DFT results

When GdInO3 (Pnma) is calculated with PBEsol, the a is 5.844 Å, the cell length b is 8.116 Å and the c is 5.517 Å.
We ran r2SCAN on a (1 0 1)-oriented intermetallic Mg2HfZn3 surface (P4/mmm) (film 12.0 angstroms in thickness) and found that its surface energy σ is 1.36 J/m².
When an Ir dopant on a Rh site (Ir_Rh) (next to 4 Mg and 4 Y) in intermetallic MgY2Rh3 (P-3m1) (sublattice concentration 1/18) is calculated with r2SCAN, the ΔE_sub is 0.25 eV.
When Y3MnAl3Si2 (yttrium manganese aluminum silicide) (P-62m) is calculated with r2SCAN (remark: not the ground state), the net spin moment is 0.26 μ_B/atom.